{"formula": "trigonal In₃BN₂P₂", "sg": "P3m1", "xc": "TM", "volume [Å³ per atom]": 16.8}
{"formula": "PdO2", "sg": "P63mc", "xc": "rev-vdW-DF2", "volume [Å³ per atom]": 11.6}
{"formula": "trigonal Hg₅CdS₄Te₂", "sg": "P3m1", "case": "ε_[112̄0] = +2%, uniaxial", "xc": "PET-MAD-S 1.6+D3(BJ) (machine-learned potential)", "volume [Å³ per atom]": 28.5}
{"formula": "KTl3Br4", "sg": "Pm-3m", "xc": "r2SCAN", "volume [Å³ per atom]": 37.0}
{"formula": "orthorhombic strontium lead hafnium oxide (SrPbHf₂O₆)", "sg": "Imm2", "case": "ε_[001] = +1%, uniaxial", "xc": "PBEsol", "volume [Å³ per atom]": 13.7}
{"formula": "orthorhombic Pb₂Cs₂I₂Cl₃Br", "sg": "Amm2", "xc": "PBEsol", "volume [Å³ per atom]": 38.6}
{"formula": "HfSi3CGe3", "sg": "Pmm2", "xc": "LDA", "volume [Å³ per atom]": 19.1}
{"formula": "rhombohedral Ga₅PBi₃Sb", "sg": "R3m", "xc": "N12", "volume [Å³ per atom]": 29.0}
{"formula": "tetragonal rubidium copper sulfide (RbCuS)", "sg": "I4/mmm", "xc": "PBEsol", "volume [Å³ per atom]": 31.9}
{"formula": "tetragonal V-W-In compound V₂WIn", "sg": "P4/mmm", "xc": "PET-OMat-S (machine-learned potential)", "volume [Å³ per atom]": 16.1}
{"formula": "tetragonal HgNa₂SiS₄", "sg": "I4̄2m", "case": "ε_[110] = -4.5%, uniaxial", "xc": "AM05", "volume [Å³ per atom]": 23.7}
{"formula": "triclinic AlInBeSe₃S", "sg": "P1", "xc": "r²SCAN+rVV10", "volume [Å³ per atom]": 23.1}